formula & space group & system & measured & functional & remark & result \\
\hline
Ta2MoCo9 & P-3m1 & (0001) surface, 6.2 Å film & - & PBEsol+SOC & doubtful: it includes the strain energy of another functional's geometry & E$_{surf}$ 3.0 J/m² \\
YBr$_3$ (yttrium bromide) & - & neutral Y vacancy in a sheet, supercell size: 32 atoms & - & HSEsol & - & IP 8.0 eV \\
monoclinic NbMoAs$_3$ & C2/m, #12 & Si dopant on an As site (next to 3 Mo and 1 Nb), sublattice concentration 1/18 & - & HISS & - & DOS within ~0.4 eV of E$_F$ 0.303 states/eV per atom \\
tetragonal Ga$_2$Ru$_2$LaB & P4/mmm, #123 & Cd dopant on a Ga site, sublattice concentration 1/8 & - & TM & - & DOS within ~0.4 eV of E$_F$ 0.385 states/eV per atom \\
tetragonal NdSb$_2$O$_4$I & P4/mmm, #123 & - & - & r2SCAN & - & maximum site-projected spin moment 2.676 μB \\
monoclinic ZrTe$_3$ (zirconium tritelluride) & P2$_1$/m, #11 & S dopant on a Te site (site 1 of 3), sublattice concentration 1/24 & - & r2SCAN+rVV10 & - & DOS within ~0.4 eV of E$_F$ 0.241 states/eV per atom \\
rhombohedral FeNb$_3$Zr$_2$ & R$\bar{3}$m, #166 & Mo dopant on a Fe site, sublattice concentration 1/4 & - & mBEEF & - & DOS within ~0.4 eV of E$_F$ 0.975 states/eV per atom \\
ScCoC2 & P4/nmm & - & - & r2SCAN & - & volume 10 Å3/atom \\
PdCu2Sn2 & P-6m2 & (11-20) surface, 4.4 Å film & - & PBEsol & - & WF 4.6 eV \\
LaAg2Sn2 & I4/mmm & (100) surface, 9.0 Å film & - & TM & - & calculated electronic band gap 0.0 eV \\
rhombohedral Hg$_2$NaKBr$_6$(11$\bar{2}$0) & R$\bar{3}$, #148 & film thickness 10.7 Å & - & PBEsol & - & IP 6.8 eV \\
rutile magnesium fluoride(001) & P4$_2$/mnm, #136 & film thickness 13.8 Å & bulk MgF2 (P42/mnm): optical gap 11.8 eV (single crystal, approximate one-photon absorption edge) & HSE12 & - & calculated electronic band gap 8.7 eV \\